Simulation summary

compound & space group & system & theory & remark & result \\
\hline
MgZn4S4Se & R3m & +1.5% biaxial strain in the (10-10) plane, other dimensions held & DFT-PBEsol & - & hole conductivity effective mass (directional harmonic mean) 0.399 m_0; energy relative to the unstrained structure 4.155 meV per atom; average in-plane normal stress (+ tensile, − compressive) 2.310 GPa \\
monoclinic SnWO5 & Pm & +1% biaxial strain in the (001) plane, other dimensions held & DFT-PBEsol & doubtful & hole conductivity effective mass (directional harmonic mean) 2.117 m_0 \\